Computed values

Crystal, Symmetry, Method, Remark, Result
Ca3SeSi2C, Cmmm, r2SCAN, -, energy of formation -0.61 eV per atom
InBiS4, P2/c, r2SCAN, -, mean distance from the S site to its 3 nearest neighbours 2.612 Å
K2SeI4, I4/mmm, optB88-vdW, -, energy of formation -1.16 eV per atom
Ga5N2P2As, R3m, r2SCAN, without LO-TO splitting, top optical phonon 623 cm⁻¹